First-principles data

Crystal & Space group & Functional & Result \\
\hline
WMoSe3S & P-6m2 & r2SCAN+rVV10 and r2SCAN & C11 207 GPa; C12 47.8 GPa; C13 10.9 GPa; C33 48.2 GPa; C44 15.8 GPa \\
MgZn2S3 & Cmc21 & r2SCAN meta-GGA & C11 112 GPa; C12 56.3 GPa; C13 45.5 GPa; C22 112 GPa; C23 45.9 GPa; C33 125 GPa \\
LaV3O9 & C2221 & r2SCAN meta-GGA & C44 8.1 GPa; C55 13.0 GPa; C66 23.1 GPa \\
Ba2ScAlS5 & Cmc21 & r2SCAN+rVV10 and r2SCAN & C44 20.4 GPa; C55 41.1 GPa; C66 33.9 GPa \\